DFT results

MgCeCo2P2 (P-3m1, No. 164) was studied in r2SCAN, where its lowest optical phonon at the zone centre (negative if imaginary) equals 112.2 cm⁻¹.